{"compound": "(2×1)-reconstructed Si(001) slab with the remaining surface sites capped by H atoms", "system": "reaction B(CH3)3(g) → B(CH3)2* + CH3* (dissociative adsorption) at the two atoms of one dimer (bare Si and bare Si), 2.36 nm² cell", "method": "transition-state theory on r2SCAN+rVV10", "remark": "this method missed its lab check on barriers", "common logarithm of the rate coefficient in s⁻¹ for reaction from the adsorbed state at T = 800 °C": 11.6, "common logarithm of the rate coefficient in s⁻¹ for reaction from the adsorbed state at T = 1000 °C": 11.6}
{"compound": "H-passivated Si0.5Ge0.5(001)-2×1, except at the reaction site, pseudomorphic to Si with −2.0% in-plane strain", "system": "reaction Si2H6(g) → SiH3* + SiH3* (dissociative adsorption; SiH3 goes to the Si atom and SiH3 to the Ge atom) at the two atoms of one dimer (bare Si and bare Ge), 2.36 nm² cell", "method": "transition-state theory on HSE06-D3(BJ)//r2SCAN+rVV10 with a ωB97M-V cluster correction", "remark": "r2SCAN+rVV10 missed its lab check on barriers; one random arrangement of the alloy", "log10 of the rate coefficient in s⁻¹ for crossing the barrier out of the adsorbed state at 800 °C": 7.8, "log10 of the rate coefficient in s⁻¹ for crossing the barrier out of the adsorbed state at 1000 °C": 8.6}
{"compound": "α-cristobalite SiO2(101) with 4.9 single silanols per nm²", "system": "etch step (*O)3Si(SH) + HF(g) + H2O(g) → (*O)2SiF(SH) + *OH + H2O(g) (HF breaking the Si-O back bond, with H2O as the proton's relay), 1.63 nm² cell", "method": "transition-state theory on r2SCAN+rVV10", "remark": "this method missed its lab check on barriers; the products lie above the transition state", "common logarithm of the rate coefficient in s⁻¹ for crossing the barrier from the adsorbed state at 25 °C": -12.8, "common logarithm of the rate coefficient in s⁻¹ for crossing the barrier from the adsorbed state at 250 °C": -1.7, "common logarithm of the rate coefficient in s⁻¹ for crossing the barrier from the adsorbed state at 600 °C": 4.2}